Simulation summary

Q: What does r²SCAN give for Ge_Si substitutional defect in the Si core of a pure-edge Lomer dislocation in CSi in F-43m (Burgers vector 1/2⟨110⟩, line along ⟨110⟩, glide plane (001), core structure: 5/7 ring, one defect per 12.3 Å of line) (remark: the crystal between the cell's cores is strongly sheared)?
A: The distance from Ge to its nearest atom (at the core, charge 0) is 2.01 Å, the Löwdin charge of Ge (at the core, charge 0) is 0.79 e, the distance of its best site from the core's centre (charge 0) is 2.4 Å and the excess Voronoi volume of its best site in the clean core (charge 0) is 12.6 %.

Q: What does r²SCAN give for interstitial Ge at the 30° Shockley partial in Si in Fd-3m (Burgers vector 1/6⟨112⟩, line along ⟨110⟩, glide plane (111), core structure: glide set, with its core atoms paired along the line, one defect per 15.4 Å of line)?
A: The distance from Ge to its nearest atom (in the bulk, charge +2) is 2.49 Å and the Löwdin charge of Ge (in the bulk, charge +2) is 0.24 e.